DFT results

HfZr$_3$Nb, (010) surface slab, approximately 14 Å thick, indexed in the ordered unit cell, with Ta on the outermost Zr sites by HSE03 => DOS within ~0.2 eV of E$_F$ 1.056 states/eV per atom
Ti$_3$WRu$_4$ (R$\bar{3}$m, No. 166), neutral Ru on the Ti site (RuTi) (site 2 of 2), pure-element reservoirs, 32-atom supercell by r2SCAN+SOC (remark: doubtful: it includes the strain energy of another functional's geometry) => E$_{form}$ 1.90 eV
stannite copper zinc germanium sulfide, In replacing Ge (InGe), 1 of 5 replaced by r2SCAN => ΔE$_{sub}$ -0.52 eV
CaCu$_2$Si (R$\bar{3}$m, No. 166) by PBEsol => DOS within ~0.2 eV of E$_F$ 0.341 states/eV per atom, Fermi-surface average of v$_F$ 6.871 10⁵ m/s, Voigt–Reuss–Hill shear modulus 39.14 GPa, Young's modulus (Voigt–Reuss–Hill average) 99.62 GPa, elastic constant C$_{11}$ 197.6 GPa, elastic constant C$_{12}$ 57.34 GPa